Calculated properties

## BaBr2 (P-3m1, no. 164)
r2SCAN+rVV10 results
total magnetic moment per atom: 0.0 μB/atom

## Ti2Nb2CuGe (F222, no. 22)
r2SCAN meta-GGA results
V/N: 16 A^3/atom

## Re2Se3S (Imm2, no. 44)
r2SCAN+rVV10 results
calculated density: 9.20 g/cc
energy above the convex hull of competing phases: 35 meV atom⁻¹
E_coh per atom: 5.02 eV/atom

## LiMgPdSn (F-43m, no. 216)
r2SCAN meta-GGA results
300 K resistivity of 8-nm-wide square nanowires calculated with the r²SCAN functional: 20.6 μΩ·cm

## Ni2ZrN2 (P-3m1, no. 164)
r2SCAN meta-GGA results
E_f: -0.6 eV/atom

## Ti2Rh (I4/mmm)
r2SCAN meta-GGA results
current spin polarisation (positive for majority spin): 0.0 %
smallest unscreened plasma frequency for any polarisation direction: 3.25 eV
max. eigenvalue of the ωp tensor: 4.29 eV
resistivity–MFP product: 15.0 10⁻¹⁶ Ω m²
ρ0λ along the optimal transport axis: 13.0 10⁻¹⁶ Ω m²
resistivity–mean free path product along the least favorable axis: 21.9 10⁻¹⁶ Ω m²

## HfMoTc2 (Fm-3m)
DFT (PBEsol) results
300 K nanowire resistivity for a square cross section 8 nm on a side: 34.6 μΩ·cm

## Mg3Tl (I4/mmm, no. 139)
r2SCAN meta-GGA results
E_f: 0.0 eV/atom

## Li2BC (R-3m, no. 166)
r2SCAN+rVV10, from the optical spectrum results
Drude plasma frequency: 4.61 eV

## Rb7NbAs4 (Pmn21)
r2SCAN+rVV10 results
calculated density: 3.87 g/cc
energy above the convex hull of competing phases: -28 meV atom⁻¹
E_coh per atom: 2.67 eV/atom

## Ni2Po2Br (R-3m, no. 166)
r2SCAN meta-GGA results
total magnetic moment per atom: 0.0 μB/atom

## Hg2Mo3Te3 (Cmcm, no. 63)
r2SCAN+rVV10 results
calculated density: 8.60 g/cc
E_coh per atom: 3.56 eV/atom
total density of states (TDOS) at EF: 0.223 per eV per atom

## K2NiF4-type Ba2ZrS4
r2SCAN meta-GGA results
energy separation between the highest and second-highest valence bands at the VBM k-point: 0.20 eV
smallest splitting between the lowest and next conduction bands near the conduction band minimum: 0.91 eV
smallest separation ΔE_min to the next band for near-edge hole states: 0.13 eV
average effective mass of the heavier carrier: 1.03 mₑ

## TaNbC2 (R3m, no. 160)
r2SCAN meta-GGA results
total magnetic moment per atom: 0.0 μB/atom

## Tc2Ga3Ge3 (P21/c, no. 14)
DFT (PBEsol) results
total magnetic moment per atom: 0.0 μB/atom

## monoclinic K2TeCl6
HSE06 hybrid DFT results
computed Eg^dir: 3.63 eV

## double perovskite Ca2ScNbO6
r2SCAN meta-GGA results
V/N: 12 A^3/atom

## cubic PbTiO3
r2SCAN+rVV10 results
total magnetic moment per atom: 0.0 μB/atom

## Zr6NiTe2 (P-62m, no. 189)
r2SCAN, from the optical spectrum results
Drude plasma frequency: 2.82 eV

## SrPtN (P4/mmm, no. 123)
r2SCAN meta-GGA results
smallest unscreened plasma frequency for any polarisation direction: 1.81 eV
max. eigenvalue of the ωp tensor: 8.97 eV
rms group velocity of electrons at the Fermi energy: 8.25 10⁵ m/s
resistivity–MFP product: 14.0 10⁻¹⁶ Ω m²
ρ0λ along the optimal transport axis: 5.1 10⁻¹⁶ Ω m²
resistivity–mean free path product along the least favorable axis: 114.0 10⁻¹⁶ Ω m²

## InGaS2 (I4/mcm, no. 140)
optB86b-vdW results
calculated density: 4.49 g/cc
energy above the convex hull of competing phases: 40 meV atom⁻¹

## Na2CaPt (Cmcm)
r2SCAN meta-GGA results
E_f: -0.4 eV/atom

## Ba2FeTaO6 (R-3m)
HSE06 hybrid DFT results
computed Eg^dir: 4.06 eV

## Cs2LiScF6 (Fm-3m, no. 225)
r2SCAN meta-GGA results
electronic part of the relative permittivity (εel): 2.37
lowest optical phonon frequency: -18 cm^-1
maximum vibrational wavenumber: 497 cm^-1